DFT results

According to HSE06, yttrium hafnate pyrochlore has a wavenumber of the strongest Raman band above 50 cm⁻¹ at the HSE06 level of 308 cm^-1, an absolute Raman efficiency of the dominant line above 50 cm⁻¹ at the HSE06 level of 132.9 10⁻⁹ per cm and steradian, a HSE06 differential Raman cross section per unit volume summed over all non-LO lines above 50 cm⁻¹ of 224.3 10⁻⁹ per cm and steradian, a fraction of the total integrated Raman intensity in the strongest peak (HSE06) of 59 % and a frequency of the highest optical mode at Γ calculated with the HSE06 hybrid functional, neglecting LO–TO splitting of 806 cm^-1.
At the HSE06 level, arsenopyrite-type RuSbS (remark: with a line 73% as strong at 318 cm⁻¹) shows a wavenumber of the strongest Raman band above 50 cm⁻¹ at the HSE06 level of 328 cm^-1.
According to HSE06, Rb2Pt(CN)4 in Imma (remark: relaxed again to an a axis 8% longer than its try's, with a line 68% as strong at 2267 cm⁻¹) has a wavenumber of the strongest Raman band above 50 cm⁻¹ at the HSE06 level of 61 cm^-1.
At the HSE06 level, monoclinic zinc tungstate shows a wavenumber of the strongest Raman band above 50 cm⁻¹ at the HSE06 level of 927 cm^-1, an absolute Raman efficiency of the dominant line above 50 cm⁻¹ at the HSE06 level of 486.0 10⁻⁹ per cm and steradian, a HSE06 differential Raman cross section per unit volume summed over all non-LO lines above 50 cm⁻¹ of 1356.4 10⁻⁹ per cm and steradian, a fraction of the total integrated Raman intensity in the strongest peak (HSE06) of 36 % and a frequency of the highest optical mode at Γ calculated with the HSE06 hybrid functional, neglecting LO–TO splitting of 927 cm^-1. In experiments on it, the highest zone-centre phonon is 906.9 cm⁻¹ (wolframite, 298 K, highest Raman-active mode, Ag; infrared modes not listed, Raman spectroscopy).